r²SCAN gives Pt5InP (P4/mmm) (on the lattice of Pt5AlP) a phonon-limited basal-plane resistivity at room temperature of 14.78 μΩ-cm, a phonon-limited resistivity along the c axis at room temperature of 10.27 μΩ-cm, an electron-phonon interaction constant lambda of 0.137 and an electron MFP at room temperature of 30.04 nm.